{"compound": "Si0.5Ge0.5(100)-(2×1), with one Cl on each dimer atom", "system": "recoil ejection of GeCl from the surface, kick along the outward normal to the group GeCl as a whole, which has 2 Ge-Ge and 1 Ge-Si bonds to the surface and whose Ge lies 2.05 Å below the highest atom, 1.22 nm² cell at 0 K", "method": "RPBE on r2SCAN geometries", "remark": "not checked against measurements", "frozen-fragment dissociation energy for loss of neutral GeCl [eV]": 4.05}
{"compound": "the product complex of the gas-phase protolysis Ni(CH2CHCH2)Cp + HCl → Ni(CH2CHCH2)Cl + CpH", "system": "singlet", "method": "ωB97X-D3(BJ)", "entropy difference ΔS vs. free reactants (298 K, 1 bar) [J/(mol K)]": -133.0, "overall charge on the first reactant's atoms by Hirshfeld (stockholder) partitioning [e]": 0.29}
{"compound": "a-InGaZnO₄ (cooling rate 270 K/ps)", "system": "O atom (neighbours Ga at 1.83 Å (which has 4 O), Ga at 1.87 Å (4 O), In at 2.16 Å (5 O); 2.41 Å from the defect) at an O vacancy (charge +2; the missing O was bonded to 3 In and 1 Ga; nearest metals In at 2.2 Å, In at 2.3 Å, Ga at 2.3 Å, In at 2.7 Å and In at 3.4 Å)", "method": "r2SCAN", "remark": "such values missed their lab check; a learned potential made the glass; the structure isn't a minimum in HSE06", "C_Q(¹⁷O) [MHz]": 5.73, "η (EFG)": 0.14}
{"compound": "non-crystalline In-Zn oxide of metal composition In:Zn = 2:1", "system": "O atom (bonded to 3 In and 1 Zn; 2.18 Å from the defect) at interstitial H (charge -1; as a hydroxyl; nearest metals Zn at 2.6 Å, In at 2.7 Å, In at 2.8 Å, Zn at 2.9 Å and In at 3.1 Å)", "method": "HSE06 on r2SCAN geometries", "remark": "such values missed their lab check; a learned potential made the glass; it may ionize in a larger cell; metals trap two of the electrons, and in HSE06 such forms are almost never as stable as charge +1", "C_Q(¹⁷O) [MHz]": 4.13}
{"compound": "TaN(101̄1) surface reaction TaI₃* → TaI₂* + I* (ε phase, N-terminated slab)", "method": "harmonic transition-state theory on RPBE//rev-vdW-DF2", "log10 of the forward rate constant in s⁻¹ at 200 °C": 11.9, "log10 of the forward rate constant in s⁻¹ at 300 °C": 12.0, "log10 of the forward rate constant in s⁻¹ at 400 °C": 12.0, "common logarithm of the rate constant of the back reaction in s⁻¹ per site, at 300 °C and unit coverages": 9.9}
{"compound": "[Al(C₂H₃O₂)(OH)(H₂O)₄]⁺ in aqueous solution", "system": "octahedral, singlet, ligand bound by 1 carboxyl O; ligand, in any protonation state: acetate", "method": "B3LYP-D4/C-PCM with no outer waters", "r(Al–O_carboxyl) [angstrom]": 1.872, "Al–OH bond length [angstrom]": 1.774, "shortest Al–OH2 bond length [angstrom]": 1.935, "maximum Al–O(water) bond length [angstrom]": 1.984}
{"compound": "a-Si₃N₄ with 4.3 NH₂/nm² and 4.3 NH/nm²", "system": "reaction MoF6 → MoF5* + F* at a full inhibitor layer of acetic acid (bound by AcOH + NH2* → C2H3O2* + NH3; 4.3 per nm²), 1.16 nm² supercell", "method": "HSE06-D3(BJ)//r2SCAN+rVV10", "remark": "not checked against measurements; its edge-sharing tetrahedra may be unusually reactive; one patch of a glass that a learned potential made; the slab has a lower form", "energy change of reaction from isolated reactants to adsorbed products [eV]": -0.95}
{"compound": "non-crystalline Ga-Zn oxide of metal composition Ga:Zn = 5:1", "system": "O atom (bonded to 1 Ga and 2 Zn; 3.33 Å from the defect) at interstitial H (charge +1; as a hydroxyl; nearest metals Ga at 2.5 Å, Zn at 2.6 Å, Ga at 2.8 Å, Ga at 3.4 Å and Zn at 3.5 Å)", "method": "LAK on r2SCAN geometries", "remark": "such values missed their lab check; a learned potential made the glass; includes a lasting rearrangement of the glass", "C_Q(¹⁷O) [MHz]": 4.48}
{"compound": "4H-silicon carbide", "system": "P-vacancy pair (P_Si–Vac_C), 4H stacking, q = -1, on lattice sites C (4 × Si, d = 1.89 Å) and Si (4 × C, d = 1.89–1.90 Å)", "method": "r2SCAN", "remark": "the vacancy's electrons may be shared out unevenly", "QTAIM charge of a single Si atom 2.0 Å away from the defect centre [e]": 1.85, "C Bader charge (mean of 3 atoms, 2.4 Å from defect centre) [e]": -2.45, "Si Bader charge (mean of 2 atoms, 2.4 Å from defect centre) [e]": 1.75, "QTAIM charge of a single Si atom 3.0 Å away from the defect centre [e]": 2.72, "C Bader charge (mean of 3 atoms, 3.1 Å from defect centre) [e]": -2.65, "QTAIM charge of a single C atom 3.2 Å away from the defect centre [e]": -2.67}
{"compound": "HCl-adsorbed anatase TiO₂(101) (7.8 HCl/nm², initially bare)", "system": "1.16 nm² surface cell", "method": "r2SCAN+rVV10", "Bader charge state (average net charge) of newly added H attached to 1 O [e]": 0.64, "⟨d(H–O)⟩ for added H bonded to 1 O [angstrom]": 0.972}
{"compound": "wurtzite Ga0.75Sc0.25N with B on 4.17% of the cation sites", "system": "stress-free, one quasi-random Ga34Sc12B2N48 cell", "method": "r2SCAN+rVV10", "remark": "the same calculation in HSE06 missed its lab check", "theoretical VBM–CBM gap (counting any defect levels) [eV]": 2.88}
{"compound": "tricarbonyl(1,3-cyclohexadiene)ruthenium adsorbed on bare W(110)", "system": "undissociated, 0.88 molecules/nm²", "method": "vdW-DF2", "remark": "the same calculation in r2SCAN+rVV10 missed its lab check; at best metastable, as a reacted form is lower in r2SCAN+rVV10", "adsorption energy, negative when adsorption is favourable [eV]": -2.42}